compound & symmetry & method & in-plane (ab) electron effective mass [m_0] & electron mass parallel to the c-axis [m_0] \\
\hline
LaMg$_3$Sb$_3$ & #148 & r2SCAN+rVV10 & 0.38 & 7.4 \\